Computed values

Crystal  Symmetry  Theory  Result
RbGaCl3  P21/c  r2SCAN+rVV10  mean Rb Bader volume 28.2 Å^3; mean Ga Bader volume 14.9 Å^3; mean Cl Bader volume 35.8 Å^3
MnRu4Zr5  P4/mmm, no. 123  r²SCAN  mean Zr Bader volume 13.8 Å^3; mean Mn Bader volume 19.4 Å^3; mean Ru Bader volume 21.8 Å^3
BaNpO6Tc  P312, no. 149  r2SCAN+U  mean Ba Bader volume 26.2 Å^3; mean Np Bader volume 14.5 Å^3; mean Tc Bader volume 10.7 Å^3; mean O Bader volume 16.0 Å^3
Bi3Te6Y  P2_1/m, no. 11  r2SCAN+rVV10  mean Y Bader volume 17.0 Å^3; mean Bi Bader volume 27.5 Å^3; mean Te Bader volume 40.9 Å^3
PdTiZn  P6_3/mmc, no. 194  r²SCAN  mean Ti Bader volume 11.0 Å^3; mean Pd Bader volume 19.8 Å^3; mean Zn Bader volume 13.5 Å^3
Al4BaRh  Pmma, no. 51  r²SCAN  mean Ba Bader volume 28.3 Å^3; mean Rh Bader volume 37.5 Å^3; mean Al Bader volume 15.9 Å^3
HfPd3  R-3m, no. 166  r²SCAN  mean Hf Bader volume 12.5 Å^3; mean Pd Bader volume 16.9 Å^3
Al2GaNi9  P4/mmm, no. 123  r²SCAN  mean Ni Bader volume 12.4 Å^3; mean Ga Bader volume 10.9 Å^3; mean Al Bader volume 5.0 Å^3
F4HgRb2  I4/mmm, no. 139  r²SCAN  mean Rb Bader volume 27.1 Å^3; mean Hg Bader volume 17.2 Å^3; mean F Bader volume 17.1 Å^3
Ba11Ir4O24  I4_1/a, no. 88  r²SCAN  mean Ba Bader volume 22.9 Å^3; mean Ir Bader volume 10.3 Å^3; mean O Bader volume 14.0 Å^3
HfCo4Pd  F-43m  r²SCAN  mean Hf Bader volume 12.7 Å^3; mean Co Bader volume 12.0 Å^3; mean Pd Bader volume 17.1 Å^3
Au6SiSr2  Fm-3m, no. 225  r²SCAN  mean Sr Bader volume 17.4 Å^3; mean Au Bader volume 24.8 Å^3; mean Si Bader volume 11.0 Å^3